Simulation summary

Compound	Space group	System	Method	Result
2H-GaS	-	nitrogen interstitial (N_{i})	r2SCAN+rVV10, against HSE06's band edges	defect's donor level, below the conduction-band bottom 2.33 eV; defect's acceptor level, above the valence-band top 0.42 eV; defect's deepest level, from the nearer band edge 0.42 eV
LaB3O6	No. 15	-	HSE	calculated band gap 7.34 eV
sodium praseodymium telluride (NaPr3Te4)	No. 221	-	r2SCAN+rVV10	bulk modulus 55 GPa
intermetallic Pu2Rh2Bi	No. 127	-	r2SCAN+rVV10	volume 21.4 Å³/atom
Zn2SiS4	No. 121	-	DD-RSH-CAM with spin-orbit coupling	calculated excess of the least direct gap over the band gap by DD-RSH-CAM 0.28 eV
orthorhombic Ca3Mn2O7	No. 36	-	r2SCAN+U	shear modulus 87 GPa; Young's modulus 222 GPa
silver indium antimonide (Ag6InSb)	No. 25	-	r²SCAN	volume 18.9 Å³/atom
barium zirconium vanadium fluoride (Ba2Zr3VF20)	No. 1	-	HSE	calculated band gap 3.57 eV